{"compound": "orthorhombic Pca2_1 HfO2 with La and Y on 3.12% and 3.12% of the cation sites and compensating V_O on 1.56% of the O sites", "system": "stress-free, one SQS (Hf30LaYO63), homogeneous switching, polar layers become spacers and spacers become polar", "method": "HSE06 on r2SCAN+rVV10 geometries", "remark": "another path to the same state is lower", "calculated band gap (at the transition state) [eV]": 5.12}
{"compound": "SiGe (F-43m) with a substitutional vanadium concentration of 1.5×10²¹ cm⁻³ (6.25% of the germanium sublattice)", "system": "neutral dopants arranged periodically in an ordered alloy, fixed undoped r2SCAN cell, without spin-orbit interaction", "method": "LAK on r2SCAN geometries", "remark": "not checked against measurements", "mean energy of the minority-spin V d level in the valence band (above the valence band edge) [eV]": -0.41, "bottom of the minority-spin V d level in the valence band (above the valence band edge) [eV]": -0.82, "top of the minority-spin V d level in the valence band (above the valence band edge) [eV]": -0.08, "filling of the minority-spin V d level in the valence band [%]": 85, "share on V of the minority-spin V d level in the valence band [%]": 27}
{"compound": "monoclinic ZrO2", "system": "La–Nb complex (La_{Zr}–Nb_{Zr}), charge +1, spin 1/2, about C1 symmetry, nucleus: La with 7 O at 2.31 to 2.43 Å, part of the defect, 4.39 Å from the atom with the most spin", "method": "DD-PBE0 on HSE06 geometries", "remark": "a lower, rearranged state exists", "net spin on the atom (in its Voronoi cell) [electrons]": 0.023}
{"compound": "Ga(CH3)3 + SiF4 → Ga(CH3)2F + SiF3CH3 TS (ligand exchange, gas phase)", "system": "on the singlet potential energy surface", "method": "ωB97X-D3(BJ)", "magnitude of the imaginary frequency [cm-1]": 52, "total Hirshfeld charge on the first reactant's atoms [e]": 0.32}
{"compound": "Rh(100) slab, initially bare, with Cl surface coverage of 10.5 atoms per square nanometre", "system": "1.15 nm^2 surface supercell", "method": "r2SCAN+rVV10", "remark": "its electronic state is in doubt; r2SCAN+rVV10's magnetism here may be an artefact", "mean Bader charge (added Cl bonded to 2 Rh) [e]": -0.41, "mean Cl-Rh bond length (added Cl bonded to 2 Rh) [Å]": 2.386}
{"compound": "a-GaZnO (Ga:Zn = 2:1)", "system": "O atom (neighbours Ga at 1.98 Å (which has 4 O), Zn at 2.03 Å (4 O), Zn at 2.09 Å (4 O), Zn at 2.09 Å (4 O); 2.44 Å from the defect) at an O vacancy holding two H (charge +1; as H2; the missing O was bonded to 2 Ga and 2 Zn; nearest metals Ga at 2.2 Å, Ga at 2.3 Å, Zn at 2.3 Å, Zn at 2.4 Å and Zn at 3.4 Å)", "method": "HSE06 on r2SCAN geometries", "remark": "not checked against measurements; a learned potential made the glass; this form is never the stable one in HSE06", "isotropic ¹⁷O hyperfine coupling [MHz]": -59.3, "principal ¹⁷O hyperfine value (smallest in size) [MHz]": -50.2, "principal ¹⁷O hyperfine value (middle in size) [MHz]": -50.4, "principal ¹⁷O hyperfine value (largest in size) [MHz]": -77.2}
{"compound": "aqueous half-reaction [CrF3(H2O)3] + e⁻ ⇌ [CrF3(H2O)2]⁻ + H2O", "method": "ωB97M-V/C-PCM//B3LYP-D4 with no outer waters and a literature proton hydration energy", "remark": "the same calculation in ωB97M-V/SMD missed its lab check; a structure keeps a stray imaginary mode", "standard reduction potential vs SHE [V]": -0.65}
{"compound": "W vacancy (V_W) close to the interface between amorphous HfO2 and the underlying monolayer WSe2", "system": "3.2 Å into the monolayer WSe2 from interface 1, at a site bonded to 6 Se, Fermi level at the VBM of monolayer WSe2, against bcc W", "method": "HISS", "remark": "one site in one model; the carrier is trapped on other atoms nearby; the defect moves or rebonds away from this site; a hybrid's energy for a metal is a doubtful reference; not checked against measurements", "formation energy (charge +1) [eV]": 4.78, "formation energy (charge 0) [eV]": 5.57}
{"compound": "bilayer of MoSiGeN4 (N-Ge-N-Mo-N-Si-N from the bottom) on MoSiGeN4 (N-Si-N-Mo-N-Ge-N from the bottom) in AbBcBbA AcCbCcA stacking", "system": "stacking sequence read from the bottom up, capital letters denote anions", "method": "rev-vdW-DF2", "remark": "not checked against measurements", "energy relative to AbBcBbA BaAcAaB stacking [meV per unit cell]": 69.97, "interlayer spacing between the facing atomic planes [Å]": 3.397}
{"compound": "amorphous In-Ga-Zn-O (In:Ga:Zn = 5:1:6)", "system": "O atom (bonded to 3 In and 1 Zn at 2.09 to 2.20 Å), sample 7, generated by quenching, no defect introduced", "method": "HSE06 on r2SCAN geometries", "remark": "such values missed their lab check; a learned potential made the glass", "quadrupole coupling C_Q of ¹⁷O [MHz]": -3.27}
{"compound": "monoclinic Ga2O3", "system": "Ge–O complex (Ge_{Ga}–O_{i}), charge 0, spin 1/2, on the Ga site with 4 O at a mean 1.84 Å, about C1 symmetry, nucleus: Ge with 5 O at 1.79 to 1.88 Å, part of the defect, 1.88 Å from the atom with the most spin", "method": "PBEsol on HSE06 geometries", "remark": "this charge is never the stable one; the isotropic part lacks core polarization", "isotropic ⁷³Ge hyperfine coupling a [MHz]": 7.91, "axial ⁷³Ge hyperfine coupling b (A∥ = a + 2b) [MHz]": -0.36}
{"compound": "4H-SiC", "space_group": "P63mc", "system": "S on C's site next to vanadium (V, which isn't a vacancy) on Si's site, 4H polytype, charge 0, Cs but nearly C3v symmetry", "method": "r²SCAN", "mean distance from S to 3 Si neighbours (for the defect's S) [Å]": 2.169, "net spin moment [μB]": 3}
{"compound": "GaInZnO4", "space_group": "R3m", "system": "Na atom occupying an In lattice site, ordered host, 1×10²⁰ defects per cm³ in charge state -2, excluding free-carrier scattering", "method": "r2SCAN + T-matrix and Boltzmann transport", "remark": "this method missed its lab check on dopants that give free carriers; the defect's scattering is probably a little low; the change in the bonds probably reaches beyond the atoms calculated; the real, disordered material conducts heat much less well", "lattice thermal conductivity at 300 K (along c) [W/(m K)]": 15.5}
{"compound": "solid Zr2(NMe2)8", "system": "molecular solid, C2/c, 2 f.u. per primitive cell, assumed isostructural with the hafnium analogue", "method": "r2SCAN-D4//rev-vdW-DF2", "remark": "the same calculation in rev-vdW-DF2 missed its lab check on differences between like compounds; melting and decomposition are ignored; this method overstates metal-organics' vapor pressures, on average over tenfold; a very soft mode may overstate the entropy and pressure", "log10 of the vapor pressure in Pa (-25 °C)": 0.6}
{"compound": "ScAl3", "space_group": "Pm-3m", "system": "random substitution of aluminum by copper, concentration 4% on the aluminum sublattice, 2.9 per 100 sites overall", "method": "PBEsol", "density [g/cm³]": 3.22, "volume change from the perfect crystal with as many sites (uncertain by 0.5 points or more) [%]": -1.0}
{"compound": "the aqueous equilibrium [As(C2H4NO2)(OH)5]⁻ + C2H5NO2 ⇌ [AsO(C2H4NO2)2(OH)2]⁻ + 2 H2O", "system": "ligand, in any protonation state: glycinate", "method": "ωB97M-V/SMD//B3LYP-D4 with 12 explicit outer waters plus a DLPNO-CCSD(T) correction found without them", "remark": "not checked against measurements, and ωB97M-V/SMD's mean absolute error on binding constants is 2.5 log units", "log10 of the equilibrium constant at 25 °C": -3.3}